DFT results

Calculations on an O atom (bonded to 2 In and 1 Ga; 2.98 Å from the defect) at an O vacancy holding one H (charge -1; as H on metal; the missing O was bonded to 1 In, 1 Ga and 1 Zn; nearest metals In at 1.5 Å, Ga at 1.6 Å, Ga at 2.6 Å, Ga at 3.5 Å and Ga at 3.6 Å) in amorphous InGaZnO4 with r2SCAN (remark: such values missed their lab check; a learned potential made the glass; the structure isn't a minimum in HSE06; metals trap two of the electrons, and in HSE06 such forms are almost never as stable as charge +1) yield a ¹⁷O quadrupolar coupling constant C_Q of 5.67 MHz and an EFG asymmetry parameter η of 0.43.